DFT results

Compound; Symmetry; System; Functional; Result
LaMoO3; Pnma, no. 62; temperature: 300; r2SCAN+U; "r2SCAN+U BTE 4ph share of heat-carrying phonon scattering at T = 300 K 8.4 %; Λ_50 (r2SCAN+U phonon BTE, 300 K) 45.0 nm; increase in κ_L for isotopically pure versus natural material at 300 K in r2SCAN+U 0.99 %"
normal spinel magnesium indate; -; -; r2SCAN+U; r2SCAN+U BTE 4ph share of heat-carrying phonon scattering at T = 300 K 4.2 %